| Compound | Symmetry | Theory | Elastic constant C46 [GPa] |
|---|---|---|---|
| CoInTiSe3 | P21/m | r²SCAN | 3.9 |